1. SbAs3Te6 (No. 11): HSE06+D3(BJ) theoretical max. energy gap near EF 0.649 eV, theoretical HOMO-LUMO energy gap ΔEHL 0.649 eV